DFT results

compound, system, method, remark, BE(Mo 3d5/2) relative to the Fermi edge with single-line experimental calibration [eV], Mo 3d5/2 binding energy shift relative to the substrate peak [eV]
bare Mo(110), "surface Mo atom (bonded to 10 Mo, and to 2 F of the adsorbate; 0.1 Å above the adsorbate-free surface's top heavy atom) beside reacted F2 (split into 2 × F (on Mo)), coverage 0.89 per nm²", RPBE ΔSCF on r2SCAN+rVV10 geometries, "its lab check passed, but had no case like this; other products may be lower", 228.00, 0.10